Calculated properties

monoclinic Rb$_{2}$Cu$_{2}$MnTe$_{4}$ (space group C2/m, monoclinic)
functional: r²SCAN+rVV10
Bader partial charge averaged over Rb sites: 0.78 e
Bader partial charge averaged over Cu sites: 0.08 e
Bader partial charge averaged over Mn sites: 0.90 e
Bader partial charge averaged over Te sites: -0.66 e